Within r²SCAN+rVV10, monoclinic KBiGeS3 (P2_1/m) is found to have a calculated E_g^dir of 1.43 eV and a calculated energy gap including spin-orbit interaction of 0.96 eV.
Within r²SCAN+rVV10 shifted to the HSE06 gap, triclinic C16H22Ce2O14P4 (P-1) is found to have a photon energy hν at the 1 per micron onset of direct absorption of 5.97 eV, a calculated energy difference ΔE (absorption onset minus band gap) of 2.14 eV, a photon energy hν at the 10 per micron onset of direct absorption of 6.91 eV, a coefficient of direct absorption for 589 nm light of 0.00 per μm and a theoretical maximum power conversion efficiency of a 0.5 μm thick solar cell from direct absorption of 0.0 %.